First-principles data

Within DFT-HSE06, a Si self-interstitial paired with a substitutional Au atom in c-silicon (remark: Au_Si–Si_i(+1) has rearranged away from the named sites) is found to have a binding energy (positive if they attract) (Au_Si(-1) + Si_i(+2) → Au_Si–Si_i(+1)) of 3.45 eV.
A Zn self-interstitial in 15R-zinc sulfide was studied in r2SCAN with HSE06 band edges, where its unpaired electrons (charge +2) equals 0.00, its unpaired electrons (charge +1) equals 1 and its unpaired electrons (charge 0) equals 0.00.